DFT results

tetragonal Cd<sub>3</sub>ZnSe<sub>4</sub> [#121], uniaxially strained by -0.8% along [110]; PBE+D3(BJ) (remark: without LO-TO splitting); ω<sub>max</sub>(Γ) 196 cm^-1
tetragonal RuWTa<sub>2</sub> [#123], uniaxially strained by -1.5% along [110]; PET-OMat-S (machine-learned potential) (remark: without LO-TO splitting); ω<sub>max</sub>(Γ) 205 cm^-1